Simulation summary

GeSb2Te4 in R-3m, Sn substituting for Sb, 1 in 8 / r²SCAN / density of states within about 0.4 eV of the Fermi level 0.393 states/eV per atom
HfGeSi₄N₈ in P1 / LAK (remark: doubtful: it includes the strain energy of another functional's geometry) / energy of mixing from GeSi2N4 and HfSi2N4 in the Cc structure 60.52 meV/atom
NbTiCN in P4/mmm, neutral point defect Ti_Nb, 32 atoms/cell / PBEsol / density of states within about 0.4 eV of the Fermi level 0.380 states/eV per atom
CaSr₂AsBr₃ in P4/mmm / PBEsol / formation energy -1.91 eV/atom